ordered W0.5Mo0.5O3 (space group Pm, no. 6), sheet, 1 monolayer; r2SCAN (remark: doubtful); valence band maximum below the vacuum level: 8.49 eV
HfZr2N3 (space group P-3m1), (10-10) surface, 8.3 Å film; r2SCAN+rVV10; mean density of states in a window of roughly ±0.2 eV centred on EF: 0.456 states/eV per atom
Cd2Sb2O7 (space group Fd-3m), neutral O vacancy (4-fold site), 44-atom cell; r2SCAN; calculated maximum bandgap in the neighbourhood of the Fermi energy: 0.581 eV; calculated HOMO-LUMO gap: 0.000 eV
Li2FeCl4 (space group Cmmm); r2SCAN (remark: doubtful); mean density of states in a window of roughly ±0.4 eV centred on EF: 0.112 states/eV per atom; degree of spin polarisation around EF: -100 %